First-principles data

r2SCAN+rVV10 gives monoclinic Rb₂(OH)Br (P2₁/m) a shear modulus of 8.2 GPa, a Young's modulus of 21.4 GPa, a Poisson ratio of 0.31, a density of 3.49 g/cm³, a hydrostatic bulk modulus of 18.1 GPa and a universal anisotropy index of 2.5.
r2SCAN gives monoclinic VWAs₄ (Cm) a shear modulus of 97.8 GPa, a Young's modulus of 237 GPa, a Poisson ratio of 0.21, a density of 8.91 g/cm³, a hydrostatic bulk modulus of 138 GPa and a universal anisotropy index of 0.20.
r2SCAN predicts that orthorhombic YZr₅Ru₆ (Cmmm) has a shear modulus of 82.7 GPa, a Young's modulus of 215 GPa, a Poisson ratio of 0.30, a density of 9.02 g/cm³, a hydrostatic bulk modulus of 178 GPa and a universal anisotropy index of 0.49.
r2SCAN+rVV10 predicts that triclinic Mg₂In₄Bi₃ (P-1) has a shear modulus of 9.9 GPa, a Young's modulus of 27.3 GPa, a Poisson ratio of 0.38, a density of 7.54 g/cm³, a hydrostatic bulk modulus of 36.5 GPa and a universal anisotropy index of 2.1.
r2SCAN predicts that orthorhombic La₂Ir₂Cu (Immm) has a shear modulus of 23.5 GPa, a Young's modulus of 65.9 GPa, a Poisson ratio of 0.40, a density of 11.3 g/cm³, a hydrostatic bulk modulus of 111 GPa and a universal anisotropy index of 1.7.
r2SCAN predicts that orthorhombic Er₅Ni₂In₄ (Pbam) has a shear modulus of 41.9 GPa, a Young's modulus of 106 GPa, a Poisson ratio of 0.27, a density of 9.50 g/cm³, a hydrostatic bulk modulus of 75.6 GPa and a universal anisotropy index of 0.48.
r2SCAN predicts that orthorhombic BaLaZn₁₀ (Pmmm) has a shear modulus of 32.4 GPa, a Young's modulus of 83.6 GPa, a Poisson ratio of 0.29, a density of 6.88 g/cm³, a hydrostatic bulk modulus of 66.5 GPa and a universal anisotropy index of 0.79.
r2SCAN gives monoclinic BaBi₂B₄O₁₀ (P2₁/c) a shear modulus of 47.9 GPa, a Young's modulus of 121 GPa, a Poisson ratio of 0.26, a density of 6.37 g/cm³, a hydrostatic bulk modulus of 75.9 GPa and a universal anisotropy index of 1.1.